r2SCAN shifted to the HSE06 gap run on orthorhombic KSb3O4Cl2 [No. 38] finished: index of refraction along a at a wavelength of 589 nm = 2.30, refractive index n_b at 589 nm = 2.30, n_c(589 nm) = 2.13
r2SCAN shifted to the HSE06 gap run on SrEuAg2Te2F2 [P4mm] finished: theoretical absorption onset energy minus bandgap = 0.65 eV, lowest photon energy with direct absorption coefficient α_dir ≥ 10 μm⁻¹ = 2.82 eV, coefficient of direct absorption for 589 nm light = 0.22 per μm, ideal PCE at 0.5 μm absorber thickness (direct transitions only) = 11.7 %
r2SCAN run on monoclinic Zr2Pd4Cu3 [No. 12] finished: L* = 77, CIELAB a* = 0.00, color parameter b* = -1, colour coordinate C* (CIELAB) = 1
r2SCAN+rVV10 run on trigonal Pb4AtBr7 [No. 156] finished: distance to the convex hull = 38 meV/atom, density = 6.11 g cm⁻³, formation enthalpy with spin-orbit coupling = -0.855 eV atom⁻¹